DFT results

formula, symmetry, system, theory, remark, surface energy γ [J/m2]
Nb2FeGa3, #194, "(10-10) slab, 8.7 Å film", DFT (PBEsol), -, 1.82
Mg2Cr2O7, #12, "(110) slab, 4.9 Å film", HSE06 hybrid DFT, doubtful: it includes the strain energy of another functional's geometry, 0.68
YCu4P2, #136, "(001) slab, 5.6 Å film", r2SCAN+SOC, doubtful: it includes the strain energy of another functional's geometry, 1.35
Zr2Ni2GaSb, #122, "(110) slab, 8.4 Å film", DFT (PBEsol), -, 2.01
Pb4SnS5, I4/m, "(100) surface, 9.3 Å film", r2SCAN+rVV10, "doubtful: the cells may differ in a second way, such as a distortion that only some of them made, so their differences needn't come from the stated change", 0.45
RhGa3, #136, "(100) slab, 16.2 Å film", r2SCAN meta-GGA, -, 1.43
LaNiAu2, #63, "(001) slab, 7.5 Å film", HSE06 hybrid DFT, doubtful: it includes the strain energy of another functional's geometry, 1.15
Ba2V2O7, C2/m, "(110) surface, 18.5 Å film", HSE06 hybrid DFT, "doubtful: the cells may differ in a second way, such as a distortion that only some of them made, so their differences needn't come from the stated change", 0.41
Cu2Si, #189, "(10-10) slab, 4.0 Å film", PET-MAD-S 1.6 (machine-learned potential), -, 1.31
MgCd2STe2, #156, "(11-20) slab, 6.6 Å film", HSEsol, doubtful: it includes the strain energy of another functional's geometry, 0.34
V5Pd7, #12, "(100) slab, 12.2 Å film", PET-OMat-S (machine-learned potential), -, 1.97
InAl2NP2, #44, "(100) slab, 7.5 Å film", DFT (PBEsol), -, 0.98
Pt5Cu2Ga, #55, "(100) slab, 10.7 Å film", PET-OMAD-S (machine-learned potential), -, 2.01
Bi2SO6, #15, "(001) slab, 3.9 Å film", HISS, doubtful: it includes the strain energy of another functional's geometry, 0.27
TiTa, #129, "(001) slab, 19.3 Å film", vdW-DF3-opt1, -, 1.74
LaInOSe2, #129, "(100) slab, 8.2 Å film", r2SCAN meta-GGA, -, 0.48
Ni8ZnSi2, #71, "(001) slab, 5.3 Å film", r2SCAN meta-GGA, -, 2.33
Cr2Pt6B, #225, "(111) slab, 13.8 Å film", MACE-MPA-0 (machine-learned potential), -, 1.42
MgCu5, #12, "(100) slab, 3.9 Å film", r2SCAN meta-GGA, -, 1.79
La2RhSn4, #38, "(010) slab, 4.6 Å film", r2SCAN meta-GGA, -, 0.97
Sc4Zn3Al, #166, "(11-20) slab, 11.7 Å film", vdW-DF-C09, doubtful: it includes the strain energy of another functional's geometry, 1.77
SrZrSe3, #62, "(010) slab, 7.9 Å film", r2SCAN meta-GGA, -, 0.57
Mg3Ni2In2, #166, "(10-11) slab, 11.5 Å film", HSE06 hybrid DFT, doubtful: it includes the strain energy of another functional's geometry, 0.96
Sc3RhCo2Ge3, #38, "(010) slab, 16.6 Å film", r2SCAN+rVV10, -, 2.37